Computed values

r²SCAN run on orthorhombic CaHfO3 (001), top layer 2 O, then O finished: γ_surf = 1.43 J/m2
r2SCAN+rVV10 with HSE06 band edges run on CuGaLa2Se5 (Cmc21) finished: Fermi-level limit for hole doping measured upward from the top of the valence band = 0.49 eV, n-type pinning energy below the conduction band minimum = 0.34 eV
r2SCAN+rVV10 run on La5Sb3 (10-10) (P63/mcm), top layer LaSb, then La finished: E_vac − E_F = 2.73 eV
r2SCAN with HSE06 band edges run on Ag3BO3 (R-3c), C replacing O (C_O), in equilibrium with the phases into which the crystal would decompose finished: defect formation energy at the valence band maximum (q = -2) = 13.18 eV
r²SCAN run on Ba2LaO6Ru (001) (C2/m), top layer a half-occupied layer of La, then O finished: γ_surf = 1.23 J/m2
r2SCAN with HSE06 band edges run on zircon-type O4PSc (I41/amd), Mn replacing Sc (Mn_Sc) finished: (+1/0) CTL above the VBM = 1.07 eV, (+1/0) CTL below the CBM = 5.62 eV, (0/−1) CTL above the VBM = 2.05 eV, (0/−1) CTL below the CBM = 4.65 eV
r²SCAN run on CsCl-type CoSi (110), top layer CoSi, then CoSi finished: atom-projected moment m of the Co atoms closest to the surface = 0.76 μB
r²SCAN run on LaRh3Si2 (Imma), Ga at infinite dilution (remark: it replaces Si; with a chemical potential of -2.19 eV for the replaced atom) finished: solution enthalpy referenced to the pure solute element = -1.58 eV